HSE predicts that the vacancy-N pair (V(La)–N(O)) in A-type La2O3 (charge +1, spin 1/2, on the O site with 4 La at a mean 2.39 Å, about C1 symmetry, nucleus: La with 7 O at 2.30 to 2.78 Å, 3.73 Å from the atom with the most spin) has a net spin on the atom (in its Voronoi cell) of 0.006 electrons, a net p spin on the atom (in its PAW sphere) of 0.001 electrons, a net d spin on the atom (in its PAW sphere) of 0.003 electrons and a net f spin on the atom (in its PAW sphere) of 0.001 electrons.